Ba4Cu2Sc2O9 (Fmmm), partner: Ag(001) by a learned potential, on a structure that it relaxed and DFT didn't → adhesion work with the silver (001) surface predicted by a machine-learned interatomic potential on its own optimized geometry, without DFT optimization 0.95 J/m², MLIP wetting ratio with Ag(001) (MLIP-relaxed structure, no DFT relaxation) 0.36, interface energy with Ag(001) from a machine-learned potential (structure relaxed with that potential, not DFT) 1.43 J/m²